trigonal TiSiC2 (space group P3m1, No. 156)
functional: DFT-PBE
remark: doubtful
average electron effective mass: 0.30 m_0